DFT results

wurtzite GaN in P63mc, Li on Ga's site next to Sc on Ga's site, charge 0, spin 1, about Cs symmetry, nucleus: Ga with 4 N at 1.89 to 1.97 Å, 3.29 Å from the atom with the most spin, mean of 2 alike
functional: DD-PBE0 on HSE06 geometries
⁶⁹Ga nuclear quadrupole coupling eQV_zz/h: -14.0 MHz
local spin population from Voronoi analysis: -0.001 electrons